First-principles data

* C2/c CaGa4O7(100) on C2/m Ga2O3(100): r2SCAN+rVV10 work of separation W_sep 1.45 J m-2, d_min (film–substrate) 1.92 Å, potential step due to the interface dipole 0.868 eV
* cubic Li₂S(111)/tetragonal Pr₂O₂Te(101): r2SCAN+rVV10 work of separation W_sep 1.09 J m-2, d_min (film–substrate) 1.83 Å, potential step due to the interface dipole 0.538 eV